Calculated properties

3R-NbSe2 (space group R3m, #160), non-spin-polarized by r2SCAN+rVV10 → energy of formation -0.99 eV per atom
BaSiP2 (space group C2/c) by r2SCAN → volume 24.8 Å³ per atom
Nd6P4Te (space group Cmcm, #63) by r2SCAN → density 6.03 g/cm³, energy above competing phases 10 meV/atom, states at Fermi level 0.38 per eV per atom
CsRh2As2 (space group I4/mmm, #139) by r2SCAN → density 6.76 g/cm³, energy above competing phases -142 meV/atom, cohesive energy 4.19 eV/atom, states at Fermi level 0.29 per eV per atom
TiMoS3 (space group P21/m), (10-1) surface by RPBE (remark: on (10−1), next to Mo and S) → energy of H2's fragments side by side in RPBE 0.59 eV
Y3AgS (space group Pnma) by r2SCAN → density 5.24 g/cm³, energy above competing phases 20 meV/atom, cohesive energy 4.67 eV/atom, states at Fermi level 0.50 per eV per atom
antiperovskite Ni3InN by r2SCAN → bulk modulus 203 GPa
CuHg2AlSe4 (space group I-4, #82), interstitial H atom by the study of a defect (r2SCAN, against HSE06's band edges) → defect's formation energy in mid-gap, under the growth that favours it 1.13 eV
ZnIn2SnP4 (space group I-4, #82) by G0W0@r2SCAN (with r2SCAN's spin-orbit coupling added) → calculated least direct gap by G0W0 with spin-orbit coupling 1.44 eV, calculated excess of the least direct gap over the band gap by G0W0 with spin-orbit coupling 0.00 eV
(121)-oriented In3PS3 surface (space group Pmn2_1, #31) by r2SCAN+rVV10 (remark: perhaps lowered by a distortion) → surface energy 0.69 J/m²
LuY35Mo6O72 (space group P1) by r2SCAN → density 5.43 g/cm³, energy above competing phases 1 meV/atom, cohesive energy 6.95 eV/atom
BaHfN2 (space group P4/nmm), gap: HSE06, wavelength: 589, thickness: 500 by r2SCAN+rVV10 with independent particles and HSE06's gap, at long wavelengths → long-wave refractive index by independent particles 2.50, long-wave birefringence by independent particles 0.121
rock-salt BaO (space group Fm-3m), start: r²SCAN by G0W0@r2SCAN → least direct gap by G0W0 from r2SCAN 3.85 eV, excess of the least direct gap over the band gap by G0W0 from r2SCAN 0.00 eV [experimental value: smallest direct gap 3.98 eV (NaCl type, single crystal, 2 K, direct gap at X point)]
AuOCl (space group R-3, #148) by r2SCAN+rVV10 → energy of formation -0.32 eV per atom
Ti3SiN2 (space group P6_3/mmc, #194), interstitial S atom by r2SCAN (remark: with one N atom pushed out of its site) → volume that one added S atom takes up 17.8 Å³
HfTi2N3 (space group Immm, #71) by PBEsol → energy of formation -1.88 eV per atom